Computed values

* amorphous SiO2 with 4.1 OH per nm², reaction SiMe(NMe2)3 → SiC7H21N3(H)* (in which the surface's O-H bond parts, with what it took from the surface in brackets; SiMe(NMe2)3 = tris(dimethylamino)(methyl)silane), 1.45 nm² cell, gas at 10 Pa: transition-state theory on optB88-vdW//r2SCAN+rVV10 (remark: r2SCAN+rVV10 missed its lab check on sticking probabilities; one patch of a glass that a learned potential made; the adsorbed and transition states count from slightly different forms of the surface; the product can fall back, so it assumes a further step that takes 1 s; the reference surface relaxed to a lower form; the slab has a lower form) lg(r_net / s⁻¹) per site, competing pathways excluded, T = 150 °C 3.4, lg(r_net / s⁻¹) per site, competing pathways excluded, T = 250 °C 0.1, lg(r_net / s⁻¹) per site, competing pathways excluded, T = 350 °C -2.4, lg(r_net / s⁻¹) per site, competing pathways excluded, T = 450 °C -4.2
* wurtzite GaN with B on 2.08% of the cation sites, stress-free, one quasi-random Ga47BN48 cell: r2SCAN+rVV10 average Born effective charge of Ga perpendicular to the c axis 2.63 e, average Born effective charge of Ga along the c axis 2.76 e, average Born effective charge of B perpendicular to the c axis 2.40 e, average Born effective charge of B along the c axis 2.43 e, average Born effective charge of N perpendicular to the c axis -2.63 e, average Born effective charge of N along the c axis -2.76 e
* gas-phase reaction MoO2Br2 + cyclo[OSiH2OSiH2OSiH2] → MoO2(OSiH2OSiH2OSiH2Br)Br, second reactant: a molecular model of a siloxane ring of three Si; surface modeled: silica: PW6B95-D3(BJ)//ωB97X-D3(BJ) (remark: not checked against measurements) 298 K activation enthalpy for the singlet channel measured from the separated-reactant asymptote 82.0 kJ mol⁻¹
* aqueous cleavage of the Si-O bond of SiH-O at a corner of the cage Si4O6, whose other corners bear H (a cluster model of hydrogen silsesquioxane) by water, in neat water with 3 additional explicit waters, associative route: PBE0-D3(BJ)/SMD//B3LYP-D4 (remark: this method missed its lab check; in ωB97M-V/SMD it lies below a neighboring minimum, so is no barrier from that side) Gibbs energy ΔG at 25 °C of transition state 2 (2 hydrogen transfers) referenced to infinitely separated reactants 41.6 kJ mol⁻¹, TS3 free energy relative to infinitely separated reactants (Si–O scission with 2 H transfers, T = 25 °C) 44.7 kJ mol⁻¹
* atomic boron on Cu(111), B coverage 2.0 atoms/nm², lowest-energy site: BEEF-vdW on rescaled rev-vdW-DF2 geometries (remark: the same calculation in rev-vdW-DF2 missed its lab check on pure metals) E_ads(B) vs. BH3(g) − 3/2 H2(g) (exothermic if < 0) 1.28 eV
* a-InGaZnO (In:Ga:Zn = 2:1:2), Zn atom (neighbours O at 1.88, 1.92, 2.07 and 2.17 Å; nearest metal In at 2.89 Å), sample 1, generated by quenching, no defect introduced: LAK ΔSCF on r2SCAN geometries (remark: not checked against measurements; a learned potential made the glass) Zn 2p XPS binding energy shift vs. the mean over Zn atoms in the defect-free film -0.06 eV
* low-density a-InGaZnO4 (ρ = 5.24 g/cm³), O atom (neighbours Ga at 1.83 Å (which has 4 O), In at 2.05 Å (5 O), In at 2.18 Å (6 O)), quenched, defect-free, sample ID 4, 1 eV broadening applied, energy calibrant: measured ZnO peak: r2SCAN with a full core hole (remark: not checked against measurements; a learned potential made the glass) O K-edge absorption intensity at the top of peak 1 of 4 (as a cross section) 0.86 Mb, peak absorption cross section at the oxygen K edge (2nd peak out of 4) 1.01 Mb, O K-edge XAS peak height (absolute cross section, 3rd of 4 peaks) 0.79 Mb, O K-edge absorption cross section at the 4th of 4 peaks 0.34 Mb
* an O vacancy near the interface of amorphous Al2O3 on bixbyite In2O3(001), 7.3 Å into the bixbyite In2O3 from interface 1, at a site bonded to 4 In: HSE06 (remark: one site in one model) net spin magnetic moment in charge state +1 1 μ_B, d_min(In–In) across the vacancy, q = +1 3.52 Å, Hirshfeld spin moment of the In atom carrying the most spin, charge state +1 0.16 μ_B